At the DFT (PBEsol) level, the band of the antisymmetric C-H stretch of CH3 bonded to N (the higher in wavenumber of 2 such; 5 modes per cell) at the reacting site after the step Mg-O-H* + Hf(NMe2)4 → Mg-O-Hf(NMe2)3* + HNMe2 (earlier: MgCp2 binds at O-H and loses Cp as CpH, then H2O replaces the grafted group's Cp with OH, releasing CpH) on (101)-oriented alpha-cristobalite SiO₂ with 4.9 Q3 Si-OH surface sites per nm² (in-plane cell area of 1.6 nm²) (remark: the product may have lower forms) shows a mean length of the stretching bonds of 1.105 Å.